DFT results

Task: estimate the r²SCAN+rVV10+SOC result for a neutral lanthanum antisite on the gold site (La_{Au}) (site 1 of 3) in tetragonal GaAu4La2Si3 (P-4m2, no. 115) (30-atom supercell, elemental reference states) (remark: doubtful: it includes the strain energy of another functional's geometry).
Answer: formation enthalpy 1.51 eV

Task: estimate the DFT-r2SCAN result for a neutral Co interstitial in Y4Co4Ga (C2/m) (27-atom cell, from the pure elements).
Answer: formation enthalpy 1.63 eV

Q: What does BEEF-vdW give for a neutral zinc vacancy (V_{Zn}) in tetragonal ordered BaMg0.75Zn0.25 (P4/mmm, no. 123) (32-atom supercell, elemental reference states) (remark: doubtful: it includes the strain energy of another functional's geometry)?
A: The formation enthalpy is 0.81 eV.

Q: What does DFT (LDA) give for a neutral oxygen interstitial (O_{i}) in monoclinic Mg2BaSb2 (C2/c, no. 15) (40-atom supercell, elemental reference states) (remark: doubtful: it includes the strain energy of another functional's geometry)?
A: The formation enthalpy is -3.28 eV.